First-principles data

| Compound | Space group | System | Functional | Isotropic HFCC for ¹³C [MHz] | Axial component b of the carbon-13 hyperfine tensor (A∥ = a + 2b) [MHz] | Local spin population from Voronoi analysis [electrons] | Spin-up minus spin-down s occupation in the atom's PAW sphere [electrons] | p-projected spin magnetization within the atom's PAW sphere [electrons] |
|---|---|---|---|---|---|---|---|---|
| 4H-SiC | P6_3mc | native C interstitial, 4H polytype, charge +1, spin 1/2, about C1 symmetry, nucleus: C with 1 C at 1.31 Å and 2 Si at 1.82 to 1.83 Å, part of the defect and with the most spin | HSE | 30.9 | 46.1 | 0.433 | 0.012 | 0.233 |